First-principles data

formula  space group  method  calculated min. direct gap [eV]
orthorhombic Ba$_2$BiInSe$_5$  Cmc2$_1$, no. 36  DFT-HSE06  2.15